First-principles data

| Formula | Symmetry | System | Functional | Remark | Result |
|---|---|---|---|---|---|
| Sn2InPd2Au | P-3m1 | (10-10) face, 7.9 Å slab | GGA-PBEsol | doubtful | average DOS within approximately ±0.2 eV of the Fermi level 0.410 states/eV per atom |
| SnPdZr | Pnma | (010) face, 4.5 Å slab | vdW-DF3-opt2 | - | average DOS within approximately ±0.2 eV of the Fermi level 0.822 states/eV per atom |
| ZrTiPdIn | P4mm | (110) surface, 8.5 Å film | HSEsol | - | average DOS within approximately ±0.2 eV of the Fermi level 0.686 states/eV per atom |
| ZnPdY | P-62m | - | r²SCAN | - | average DOS within approximately ±0.2 eV of the Fermi level 0.686 states/eV per atom |
| AlPtFeHf | F-43m | (110) face, 6.6 Å slab | mBEEF | doubtful | average DOS within approximately ±0.2 eV of the Fermi level 0.605 states/eV per atom |
| Cu3Au5 | P4/mmm | (110) face, 6.0 Å slab | HSE | doubtful | average DOS within approximately ±0.2 eV of the Fermi level 0.265 states/eV per atom |
| ordered Sr0.5Ca0.5Ag | P4/mmm | (110) face, 8.0 Å slab | GGA-PBEsol | doubtful | average DOS within approximately ±0.2 eV of the Fermi level 0.805 states/eV per atom |
| Sn4AgPd2 | R-3m | (10-11) face, 11.2 Å slab | r²SCAN | - | average DOS within approximately ±0.2 eV of the Fermi level 0.323 states/eV per atom |
| ordered Hf2.5Ti0.5Rh2 | P4/mmm | (110) face, 9.2 Å slab | r²SCAN+SOC | - | average DOS within approximately ±0.2 eV of the Fermi level 0.654 states/eV per atom |
| Ga3CuGd | I4mm | (100) face, 8.2 Å slab | GGA-PBEsol | - | average DOS within approximately ±0.2 eV of the Fermi level 0.599 states/eV per atom; spin polarization around the Fermi energy -22.56 %; largest on-site spin moment 7.011 μ_B |
| NiIr3 | I4/mmm | (100) face, 5.6 Å slab | GGA-PBEsol | - | average DOS within approximately ±0.2 eV of the Fermi level 1.469 states/eV per atom |
| bct Sn | I4/mmm | (101) surface, 15.4 Å film | HSE | - | average DOS within approximately ±0.2 eV of the Fermi level 0.538 states/eV per atom |
| Zn2Hf3 | P4/mmm | (110) face, 6.8 Å slab | WC | - | average DOS within approximately ±0.2 eV of the Fermi level 1.003 states/eV per atom |
| Sn2GaNb5 | C2/c | (001) face, 11.5 Å slab | HSE | - | average DOS within approximately ±0.2 eV of the Fermi level 0.499 states/eV per atom |
| In2SbTe | P4/mmm | - | MS-B86bl | - | average DOS within approximately ±0.2 eV of the Fermi level 0.335 states/eV per atom; average vF 10.04 10⁵ m/s |
| ZnRhRuTi | P4mm | - | LDA | - | average DOS within approximately ±0.2 eV of the Fermi level 0.547 states/eV per atom; average vF 3.877 10⁵ m/s |
| Cu4Ca2SiGe | P-3m1 | (10-10) face, 7.1 Å slab | PBEsol+D3 | - | average DOS within approximately ±0.2 eV of the Fermi level 0.331 states/eV per atom |
| Mo4Ta5 | I4/mmm | - | LDA | - | average DOS within approximately ±0.2 eV of the Fermi level 0.696 states/eV per atom |
| TiRhSi | - | (100) film, about 12 Å thick, with Hf for the outermost Ti | HSE | - | average DOS within approximately ±0.2 eV of the Fermi level 0.454 states/eV per atom |
| V3S2 | I4/mmm | sheet, 1 layer | rev-vdW-DF2 | doubtful | average DOS within approximately ±0.2 eV of the Fermi level 0.584 states/eV per atom |
| Sn6CuLa2 | Amm2 | (010) face, 8.9 Å slab | r²SCAN+SOC | - | average DOS within approximately ±0.2 eV of the Fermi level 0.441 states/eV per atom |
| GeSiC | I-4m2 | - | OFR2 | - | average DOS within approximately ±0.2 eV of the Fermi level 0.131 states/eV per atom |
| AlPt3Mg2 | Cmmm | (010) face, 6.2 Å slab | HSE | doubtful | average DOS within approximately ±0.2 eV of the Fermi level 0.267 states/eV per atom |
| PuSb | Fm-3m | (001) surface, 9.2 Å film | HSEsol | - | average DOS within approximately ±0.2 eV of the Fermi level 0.104 states/eV per atom; spin polarization around the Fermi energy 57.52 %; largest on-site spin moment 4.866 μ_B |
| InAg2Zr | Fm-3m | (110) face, 4.7 Å slab | HISS | - | average DOS within approximately ±0.2 eV of the Fermi level 0.598 states/eV per atom |
| Sc3BC3 | P4/mmm | (110) surface, 9.3 Å film | LDA | - | average DOS within approximately ±0.2 eV of the Fermi level 0.244 states/eV per atom |
| YLa2Mg5 | I4/mmm | (110) face, 5.2 Å slab | HSE | - | average DOS within approximately ±0.2 eV of the Fermi level 0.624 states/eV per atom |
| InAu2SnBi | C2/m | (010) surface, 4.4 Å film | GGA-PBEsol | doubtful | average DOS within approximately ±0.2 eV of the Fermi level 0.418 states/eV per atom |
| Hf2TiC2 | C2/m | (010) surface, 9.2 Å film | vdW-DF3-opt1 | - | average DOS within approximately ±0.2 eV of the Fermi level 0.400 states/eV per atom |
| GaZnAg3Mg | P2_1/m | (001) face, 8.9 Å slab | GGA-PBEsol | - | average DOS within approximately ±0.2 eV of the Fermi level 0.335 states/eV per atom |
| RhLaGe | I4_1md | (110) face, 7.6 Å slab | HSE | - | average DOS within approximately ±0.2 eV of the Fermi level 0.479 states/eV per atom |
| Ru2Ni2Cu | I4/mmm | (110) surface, 3.7 Å film | GGA-PBEsol | - | average DOS within approximately ±0.2 eV of the Fermi level 1.503 states/eV per atom |